Simulation summary

RPBE//r²SCAN+rVV10 predicts that a neutral Ga atom on Si's site in clean Si(001)-2×1, strained by −1.5% in its plane (2.29 nm² cell) (remark: r2SCAN+rVV10 missed its lab check; includes a rearrangement of the surface; may include the trapping of the dopant's carrier) has a ΔE(9→4) between dimer rows, negative when favorable of -0.04 eV and an E(layer 4, under a dimer row) − E(layer 9) of -0.08 eV.